Computed values

H-passivated Si(001)-2×1, band of the scissor of SiH2 bonded to two Si (one mode per cell) at the reacting site before the step H* + H* → H2(g) (with one atom from each of two neighbouring top atoms that aren't dimerised (SiH-H and GeH-H); each site atom also has an outer H), 2.4 nm² cell
functional: r2SCAN+rVV10
remark: not checked against measurements
IR band intensity per simulation cell (electric field along the surface normal): 16 km/mol

α-cristobalite SiO₂(101) slab bearing 4.9 single silanols (≡Si-OH) per square nanometer of surface, band of the symmetric Ga-C stretch of CH3 bonded to Ga (mixed with the Ga-O stretch of O bonded to Ga and Si; motion of the slab's own bonds; 2 modes per cell) at the reacting site after the step O-H* + GaMe3 → O-GaMe2* + CH4, 1.6 nm² cell
functional: rev-vdW-DF2
remark: not checked against measurements; the product may have lower forms; less sure, as it couples to atoms that were held
IR band intensity per simulation cell (electric field along the surface normal): 13 km/mol

amorphous InGaZnO₄ surface with 6.9 OH groups per nm², band of the rock of SiH3 bonded to O (mixed with the skeletal bend at SiH3 bonded to O; 2 modes per cell) at the reacting site before the step O-SiH3* + H2O → O-SiH2(OH)* + H2 (earlier: SiH3(NiPr2) binds at O-H and loses NiPr2 as HNiPr2), 1.2 nm² cell
functional: r2SCAN+rVV10
remark: not checked against measurements; one small patch, and a learned potential made the glass
IR band intensity per simulation cell (electric field along the surface normal): 30 km/mol

β-Si₃N₄(0001) (NH₂: 6.0 nm⁻², NH: 6.0 nm⁻²), band of the rock of NH2 bonded to Si (2 modes per cell) at the reacting site before the step N-HfCl(NH2)2* + NH3 → N-Hf(NH2)3* + HCl (earlier: HfCl4 binds at N-H and loses Cl as HCl, then NH3 replaces the grafted group's Cl with NH2, releasing HCl (twice)), 1.5 nm² cell
functional: PBEsol
remark: not checked against measurements
IR band intensity per simulation cell (electric field along the surface normal): 4.2 km/mol

Ru(0001) with no preadsorbed species, band of the antisymmetric C-H stretch of CH3 bonded to Al (2 modes per cell) at the reacting site after the step AlMe2(OiPr) → AlMe(OiPr)* + Me*, 1.0 nm² cell
functional: PBEsol
remark: not checked against measurements; the product may have lower forms
IR band intensity per simulation cell (electric field along the surface normal): 0.7 km/mol